Simulation summary

Task: estimate the r²SCAN result for hexagonal BaSr2Ag6 in P6/mmm, no. 191.
Answer: NN Ag–Ag separation 2.73 Å, nearest-neighbour bond length d(Sr–Ag) 3.46 Å and nearest-neighbour bond length d(Ba–Ag) 3.48 Å

Task: estimate the r²SCAN result for BaRhPd2Ga4 in R-3m.
Answer: formation energy per atom -0.6 eV per atom

Task: estimate the r²SCAN result for K2CuMnS4 in Fddd.
Answer: hole effective mass along a 0.49 m_e, c-axis hole mass mh,c 13 m_e and b-axis hole mass mh,b 32 m_e

Q: What does r²SCAN+rVV10 give for Rb4PuO4 in C2/m?
A: The electron population outside the atomic regions per formula unit is 0.22.

Task: estimate the r²SCAN result for hexagonal Y6NiGe2 in P-62m, no. 189.
Answer: average QTAIM charge of Y 1.26 e, average QTAIM charge of Ni -2.79 e and average QTAIM charge of Ge -2.37 e

Task: estimate the r²SCAN+U result for monoclinic Sr6Ni2RuO12 in C2/m, no. 12.
Answer: mean atoms-in-molecules (AIM) basin volume for Sr 16.1 Å3, mean atoms-in-molecules (AIM) basin volume for Ni 7.2 Å3, mean atoms-in-molecules (AIM) basin volume for Ru 9.2 Å3 and mean atoms-in-molecules (AIM) basin volume for O 13.1 Å3

Task: estimate the r²SCAN result for monoclinic BaAu2In5 in C2/m, no. 12.
Answer: volume per atom 26 Å³ per atom

Task: estimate the r²SCAN result for tetragonal HfCu2Al5 in I4/mmm, no. 139.
Answer: Hf 5d PDOS at EF (states/eV/Hf atom) 0.48, Cu 3d PDOS at EF (states/eV/Cu atom) 0.052 and Al 3p PDOS at EF (states/eV/Al atom) 0.17

Task: estimate the r²SCAN result for monoclinic Dy2Co3Ge5 in C2/c, no. 15.
Answer: Dy 5d PDOS at EF (states/eV/Dy atom) 0.43, Co 3d PDOS at EF (states/eV/Co atom) 0.74, Ge 4s PDOS at EF (states/eV/Ge atom) 0.023 and Ge 4p PDOS at EF (states/eV/Ge atom) 0.21

Task: estimate the r²SCAN+U result for triclinic Mg3Fe3(PO4)4 in P1, no. 1.
Answer: calculated derivative of the smallest direct gap with respect to ln V 1.09 eV, fractional change in magnetic moment per fractional change in volume 0.01 and modulus of hydrostatic compression 72.1 GPa

Q: What does r²SCAN give for trigonal PbRhIO6 in P312, no. 149?
A: The E_hull is 35 meV atom⁻¹, the cohesion energy is 3.72 eV per atom, the mass density is 6.92 g/cm³ and the formation energy per atom including spin-orbit coupling is -0.718 eV per atom.

Q: What does r²SCAN give for tetragonal Mg5In4Sn in P4/mmm, no. 123?
A: The absorption cross section per unit volume of a small sphere in water from 400 to 700 nm is 6.0 μm²/μm³ and the absorption cross section per unit volume of a small sphere in water from 700 to 1350 nm is 2.8 μm²/μm³.